Computed values

Y₂Ga₂AlN₅ (R3m)
functional: r²SCAN
lowest zone-center optical phonon frequency (negative if imaginary): -25.70 cm-1

BaLa2Ag3 (P4/mmm)
functional: GGA-PBEsol
lowest zone-center optical phonon frequency (negative if imaginary): 39.58 cm-1

LuB₆ (Pm3̄m)
functional: HSE
lowest zone-center optical phonon frequency (negative if imaginary): 71.37 cm-1

MoAu₂Cu (P4/mmm)
functional: EAM (force field)
lowest zone-center optical phonon frequency (negative if imaginary): 61.14 cm-1

Zn2InN (P63/mmc)
functional: GGA-PBEsol
lowest zone-center optical phonon frequency (negative if imaginary): -34.78 cm-1

CoFeB2 (Amm2)
functional: GGA-PBEsol
lowest zone-center optical phonon frequency (negative if imaginary): 208.8 cm-1

NbC (Cmcm)
functional: r²SCAN
lowest zone-center optical phonon frequency (negative if imaginary): 183.1 cm-1

CsH₂I (Pmmn)
functional: PET-OMAD-S (machine-learned potential)
lowest zone-center optical phonon frequency (negative if imaginary): -152.6 cm-1

CdHg₂SnTe₄ (I4̄)
functional: r²SCAN
lowest zone-center optical phonon frequency (negative if imaginary): 14.60 cm-1

Mg₃CdSSeTe₂ (Cm), external pressure of 4 GPa
functional: GGA-PBEsol
lowest zone-center optical phonon frequency (negative if imaginary): 40.40 cm-1
average ε∞: 5.753
isotropically averaged refractive index n(λ → ∞): 2.398

LaHg₃Al (I4mm)
functional: r²SCAN
lowest zone-center optical phonon frequency (negative if imaginary): 33.92 cm-1

Ba₂CdB₂O₆ (C2/m), +3% [010] uniaxial strain, lateral dimensions fixed
functional: r²SCAN
lowest zone-center optical phonon frequency (negative if imaginary): 73.33 cm-1
average ε∞: 3.345
isotropically averaged refractive index n(λ → ∞): 1.829

Sr2Pt2InSi (P4mm)
functional: HSE
lowest zone-center optical phonon frequency (negative if imaginary): -41.76 cm-1

Hf₂PdCu₂ (I4/mmm)
functional: SevenNet-l3i5 (machine-learned potential)
lowest zone-center optical phonon frequency (negative if imaginary): 66.26 cm-1

Ti8PbGe3 (Imm2), at 5 GPa
functional: r²SCAN
lowest zone-center optical phonon frequency (negative if imaginary): 99.76 cm-1

ScTaO₄ (I4̄m2), -0.75% uniaxial strain parallel to [001]
functional: GGA-PBEsol
lowest zone-center optical phonon frequency (negative if imaginary): 106.8 cm-1
mean κ_lat (T = 300 K): 12.87 W m-1 K-1
300 K lattice thermal conductivity (LTC) transverse to the c axis: 17.12 W m-1 K-1
c-axis lattice thermal conductivity at 300 K: 4.351 W m-1 K-1
lattice thermal conductivity (κxx + κyy + κzz)/3 at 300 K with one isotope per element: 12.87 W m-1 K-1

MgScZnGa (Pmmm)
functional: GGA-PBEsol
lowest zone-center optical phonon frequency (negative if imaginary): 78.21 cm-1

Ba₂SnPbO₆ (C2/m), +2% [100] uniaxial strain, lateral dimensions fixed
functional: HSE
lowest zone-center optical phonon frequency (negative if imaginary): -25.50 cm-1

B2 TiCo (Pm-3m), +4.5% shear strain between [001] and [110]
functional: MEAM (force field)
lowest zone-center optical phonon frequency (negative if imaginary): 284.9 cm-1

MgTiN₂ (Pmmn)
functional: GGA-PBEsol
lowest zone-center optical phonon frequency (negative if imaginary): -176.1 cm-1

4H hexagonal Ag
functional: DFT-LDA
lowest zone-center optical phonon frequency (negative if imaginary): 55.40 cm-1

Pd5Au (P4/mmm)
functional: HSE
remark: doubtful: it relaxed to a cell whose proportions differ from the given one's by over 8%
lowest zone-center optical phonon frequency (negative if imaginary): 54.41 cm-1

Pt2NiAl (P4/mmm)
functional: HSE
lowest zone-center optical phonon frequency (negative if imaginary): 89.78 cm-1

Pb₄S₂SeTe (C2/m)
functional: PET-OMat-S (machine-learned potential)
lowest zone-center optical phonon frequency (negative if imaginary): 12.19 cm-1

LaBi₄AgS₈ (R3m), lattice fixed to that of LaIn₄AgS₈
functional: PET-OMat-S (machine-learned potential)
lowest zone-center optical phonon frequency (negative if imaginary): -34.11 cm-1

Sc₃Y₂GaN₆ (P3m1), lattice fixed to that of Sc₃In₂GaN₆
functional: r²SCAN+D3(BJ)
lowest zone-center optical phonon frequency (negative if imaginary): 56.85 cm-1
average ε∞: 6.093
isotropically averaged refractive index n(λ → ∞): 2.468
birefringence Δn (ne − no): -0.007

BaMgPO4F (C2/c)
functional: GGA-PBEsol
lowest zone-center optical phonon frequency (negative if imaginary): 37.88 cm-1
average ε∞: 2.877
isotropically averaged refractive index n(λ → ∞): 1.696

Ba₄BiSb₃O₁₀ (P1)
functional: GGA-PBEsol
lowest zone-center optical phonon frequency (negative if imaginary): 37.66 cm-1
average ε∞: 5.222
isotropically averaged refractive index n(λ → ∞): 2.285

CaSnSSe (Pmm2)
functional: GGA-PBEsol
lowest zone-center optical phonon frequency (negative if imaginary): 35.04 cm-1

V₃C₂N (Immm), +1% isotropic strain within the (001) plane
functional: r²SCAN
lowest zone-center optical phonon frequency (negative if imaginary): -87.00 cm-1

C15 NbCr₂, (001) plane strained biaxially by +1.5%, remaining dimensions unchanged
functional: MACE-MPA-0 (machine-learned potential)
lowest zone-center optical phonon frequency (negative if imaginary): 138.7 cm-1

InAl3PAs3 (Pmm2)
functional: r²SCAN
lowest zone-center optical phonon frequency (negative if imaginary): 62.28 cm-1
average ε∞: 8.702
isotropically averaged refractive index n(λ → ∞): 2.950